formula; system; method; remark; result
clean Mo(110) compared with amorphous SiO2 with an OH density of 4.1 nm⁻²; initial uptake of trichloro(cyclopentadienyl)hafnium with no inhibitor, partial pressure of the precursor: 10 Pa; transition-state theory on optB88-vdW//r2SCAN+rVV10 (no better than guessing on published processes); "r2SCAN+rVV10 missed its lab check on sticking probabilities; first steps on ideal surfaces, not a film's selectivity; one patch of a glass that a learned potential made; the slab has a lower form; this approach missed its lab check on selectivity; uptake on Mo(110) may be too high; uptake on SiO2 may be too low"; "log10 of the uptake rate on Mo(110) over that on SiO2 (150 °C) 0.2; log10 of the uptake rate on Mo(110) over that on SiO2 (250 °C) 1.0; log10 of the uptake rate on Mo(110) over that on SiO2 (350 °C) 1.8"
H interstitial close to the Si(001)/SiO2 interface; 7.1 Å into the Si from interface 1, bonded to 2 Si at charge +1, bonded to 1 Si at charge -1, Fermi level at the VBM of Si, against H2 molecules; HISS; "one site in one model; not checked against measurements"; "formation energy (charge +1) 0.68 eV; formation energy (charge 0) 1.87 eV"